First-principles data

hydroxylated α-Al2O3(0001), with 15.3 bridging OH per nm², reaction O-H* + TiCl4 → O-TiCl3* + HCl (first ligand exchange), 1.37 nm² cell by HSE06-D3(BJ)//r²SCAN+rVV10 (remark: not checked against measurements) -> reactant adsorption energy (negative if bound) -1.29 eV, energy of the separated products relative to the separated reactants -0.57 eV, E(separated products, best site found) − E(separated reactants) -1.62 eV, reaction energy ΔE, separated reactants → adsorbed products (before desorption) -1.13 eV, product desorption energy 0.56 eV
otherwise bare Ge(001)-2×1 surface with a full top layer of Si atoms, reaction AsH3(g) → AsH2* + H* (dissociative adsorption) at the two atoms of one dimer (bare Si and bare Si), lateral cell area of 2.56 nm² by HSE06-D3(BJ)//r²SCAN+rVV10 (remark: not checked against measurements) -> reactant adsorption energy (negative if bound) -1.14 eV, energy of the product relative to the separated reactants -2.59 eV
Si0.75Ge0.25 (001) surface, 2×1 reconstruction, no adsorbates, reaction GeH4(g) → GeH3* + H* (dissociative adsorption) at the two atoms of one dimer (bare Si and bare Si), lateral cell area of 2.41 nm² by rev-vdW-DF2//r²SCAN+rVV10 (remark: not checked against measurements; one random arrangement of the alloy) -> reactant adsorption energy (negative if bound) -0.49 eV, energy of the product relative to the separated reactants -2.11 eV
H-Si(111) surface with each top Si atom singly terminated, etch step (*Si)GeH3 + H2O(g) → *SiH + GeH3(OH)(g) (H2O breaking the last Ge-Si back bond), 1.15 nm² slab model by HSE06-D3(BJ)//r²SCAN+rVV10 with a ωB97M-V cluster correction (remark: not checked against measurements) -> E_ads of the reactant (negative if bound) -0.11 eV, ΔE_rxn with reactants and products at infinite separation 0.41 eV, energy of the adsorbed products relative to the separated reactants 0.17 eV, desorption energy of the gas-phase product 0.24 eV
H-covered 4H-SiC(11-20), reaction SiHCl(g) + H* → SiH2Cl* (insertion in a surface bond) at a surface Si atom, lateral cell area of 1.07 nm² by ωB97M-V//r²SCAN+rVV10 with a CCSD(T) cluster correction (remark: not checked against measurements) -> reactant adsorption energy (negative if bound) -0.63 eV, energy of the product relative to the separated reactants -1.98 eV
α-cristobalite SiO2(101) with 4.9 single silanols per nm², etch step (*O)3Si(CF3) + HF(g) → (*O)2SiF(CF3) + *OH (HF breaking the Si-O back bond), 1.63 nm² cell by RPBE//r²SCAN+rVV10 (remark: not checked against measurements) -> E_ads of the reactant (negative if bound) -0.23 eV, E(product) − E(separated reactants) -0.09 eV, ΔE_r for the best of the sites examined (separated reactants to product) -0.11 eV
H-covered Ge(111), reaction SiCl4(g) + H* → SiCl3* + HCl(g) (exchange with a surface group; the two bonds swap partners) at a surface Ge atom, 1.25 nm² cell by r²SCAN+rVV10 (remark: not checked against measurements) -> reactant adsorption energy (negative if bound) -0.24 eV, energy of the separated products relative to the separated reactants 0.38 eV, reaction energy ΔE, separated reactants → adsorbed products (before desorption) 0.18 eV, product desorption energy 0.20 eV
AlOF in amorphous form, ligand transfer F* + SiCl2(CH3)2 → Cl* + SiFCl(CH3)2, which hands Cl to a top Al atom (originally bonded to 4 F and 2 O), A = 1.39 nm² per surface cell by ωB97M-V//r²SCAN+rVV10 (remark: not checked against measurements; one site of one small amorphous model; the starting site has a lower form) -> reactant adsorption energy before reaction (negative means binding) -0.82 eV, ΔE (separated reactants → separated products) -0.17 eV, reaction energy before product desorption, relative to the separated reactants -1.31 eV, E_des of the gaseous product 1.14 eV
bare GaN(000-1)-2×2 surface with Ga adatoms, reaction AlCl3(g) → AlCl2* + Cl* (dissociative adsorption; AlCl2 goes to the N rest atom and Cl to the Ga adatom) at an adatom and the nearest rest atom (bare Ga and bare N), lateral cell area of 1.05 nm² by ωB97M-V//r²SCAN+rVV10 (remark: not checked against measurements) -> reactant adsorption energy (negative if bound) -4.90 eV, energy of the product relative to the separated reactants -5.50 eV
hydroxylated monoclinic ZrO2(-111), with 4.5 bridging OH per nm², reaction O-H* + GaMe3 → O-GaMe2* + CH4 (first ligand exchange), 1.33 nm² cell by RPBE//r²SCAN+rVV10 (remark: not checked against measurements) -> reactant adsorption energy (negative if bound) -0.03 eV, energy of the separated products relative to the separated reactants -0.09 eV, E(separated products, best site found) − E(separated reactants) -1.02 eV, reaction energy ΔE, separated reactants → adsorbed products (before desorption) 0.05 eV, product desorption energy -0.15 eV
AlN(10-10), with one NH2 on each top Al and one H on each top N, reaction N-AlEt2* + H → N-AlEt(CH2CH2)* + H2 (hydrogen abstraction by a radical; following N-H* + AlEt3 → N-AlEt2* + C2H6; the grafted Al is bonded to one N and one NH2 of the surface), 0.93 nm² cell by HSE06-D3(BJ)//r²SCAN+rVV10 (remark: not checked against measurements; no other adsorption site was searched) -> E_ads before reaction (negative = bound) 0.06 eV
amorphous HfO2 (6.7 OH/nm²), etch step HF(g) → F (on 1 Hf) + H (on 1 O) (HF splitting its H-F bond, starting over Hf and O), A = 1.19 nm² per surface cell by HSE06-D3(BJ)//r²SCAN+rVV10 (remark: not checked against measurements; one patch of a glass that a learned potential made) -> reactant adsorption energy before reaction (negative means binding) -0.84 eV, E(product) − E(separated reactants) -0.96 eV
HfF4(100) slab with one more HfF4 unit, ligand transfer F* + AlCl(CH3)2 → Cl* + AlF(CH3)2, which hands Cl to the added Hf atom (originally bonded to 6 F), A = 1.52 nm² per surface cell by RPBE//r²SCAN+rVV10 (remark: not checked against measurements) -> reactant adsorption energy before reaction (negative means binding) -0.74 eV, ΔE (separated reactants → separated products) 0.14 eV, reaction energy before product desorption, relative to the separated reactants -0.74 eV, E_des of the gaseous product 0.88 eV
GaAs(110) surface with every top-layer Ga capped by one OH and every top-layer As capped by one H, reaction O-H* + Hf(NMe2)4 → O-Hf(NMe2)3* + HNMe2 (first ligand exchange), lateral cell area of 1.35 nm² by RPBE//r²SCAN+rVV10 (remark: not checked against measurements) -> reactant adsorption energy (negative if bound) 0.85 eV, energy of the separated products relative to the separated reactants -0.20 eV, reaction energy ΔE, separated reactants → adsorbed products (before desorption) 0.10 eV, product desorption energy -0.30 eV
W(110), with half a layer of O in threefold hollows (2×1), etch step HBr(g) → Br (on 3 W) + H (on 1 O) (HBr splitting its H-Br bond, starting over W and O), A = 1.13 nm² per surface cell by RPBE//r²SCAN+rVV10 (remark: not checked against measurements) -> reactant adsorption energy before reaction (negative means binding) 0.15 eV, E(product) − E(separated reactants) -0.44 eV
clean NiO(100), etch step CHF3(g) → CHF2 (near the surface, with no covalent bond to it) + F (on 1 Ni) (CHF3 breaking its C-F bond), A = 1.38 nm² per surface cell by r²SCAN+rVV10 (remark: not checked against measurements; no Hubbard U) -> reactant adsorption energy before reaction (negative means binding) -0.44 eV
fluorinated (010)-oriented beta-phase Ga2O3, fluorine areal density 11.6×10¹⁴ cm⁻², ligand transfer F* + BCl3 → Cl* + BFCl2, which hands Cl to a top Ga atom (originally bonded to 3 F and 2 O; already with 2 Cl in place of as many F), A = 1.37 nm² per surface cell by r²SCAN+rVV10 (remark: not checked against measurements; the surface is metastable, as it has a lower form) -> reactant adsorption energy before reaction (negative means binding) -1.14 eV
clean Si(001)-(2×1) with one Sb substituted at the closest like top-layer site that is not bonded to the reaction site, reaction SiH4(g) → SiH3* + H* (dissociative adsorption) at the two atoms of one dimer (bare Si and bare Si), lateral cell area of 2.36 nm² by HSE06-D3(BJ)//r²SCAN+rVV10 (remark: not checked against measurements) -> reactant adsorption energy (negative if bound) -0.48 eV, energy of the product relative to the separated reactants -2.40 eV